Computed values

| Compound | Symmetry | Method | Result | observed |
|---|---|---|---|---|
| Sr6FeIr2O12 | C2/m | r²SCAN+U | μ_0M_s 0.32 T; spin polarization at EF -100 % | - |
| Mn3F8·12H2O | P-1 | r²SCAN+U+rVV10 | μ_0M_s 0.37 T | - |
| Sr4LaMg5 | P4/mmm | r2SCAN | μ_0M_s 0.010 T; spin polarization at EF 2 % | - |
| K2Cu3P4O12F4 | P21/c | r²SCAN+U | μ_0M_s 0.036 T | - |
| CrPt2Cu | P4/mmm | r2SCAN | μ_0M_s 0.69 T; spin polarization at EF 71 % | - |
| Ca6InAl2 | Immm | r2SCAN | μ_0M_s 0.030 T; spin polarization at EF 39 % | - |
| CrI2·2H2O | C2/m | r²SCAN+U+rVV10 | μ_0M_s 0.31 T | - |
| Tl3NpSe3 | P21/m | r²SCAN+rVV10 | μ_0M_s 0.20 T | - |
| Ni3Pt | Cmcm | r2SCAN | μ_0M_s 0.64 T; spin polarization at EF -73 % | Ni0.75Pt0.25 (alloy): saturation moment per atom 0.44 μB |
| VFe2Co | P4/mmm | r2SCAN | μ_0M_s 1.24 T; spin polarization at EF -24 % | - |
| TlCeF6 | Fm-3m | r2SCAN | μ_0M_s 0.064 T | - |
| ZrNi5Pt6 | Cmmm | r2SCAN | μ_0M_s 0.36 T; spin polarization at EF -61 % | - |